First-principles data

dissociative ionization of gas-phase BCl2(O2CH) by electron impact to give BCl(O2CH)⁺ + Cl + 2e⁻ by ωB97M-V//ωB97X-D3(BJ) (remark: not checked against measurements) => thermochemical threshold energy at 0 K 11.87 eV
anti-NiAs-type NbN, r2SCAN-optimized geometry by PBEsol + Boltzmann transport with a constant mean free path (remark: not checked against measurements) => transverse orbital magnetoresistance Δρ/ρ (averaged over three axes, with field times mean free path at 100 T nm) 0.29 %, transverse orbital magnetoresistance Δρ/ρ (averaged over three axes, with field times mean free path at 1000 T nm) 19 %, longitudinal orbital magnetoresistance Δρ/ρ (averaged over three axes, with field times mean free path at 100 T nm) 0.021 %, longitudinal orbital magnetoresistance Δρ/ρ (averaged over three axes, with field times mean free path at 1000 T nm) 0.92 %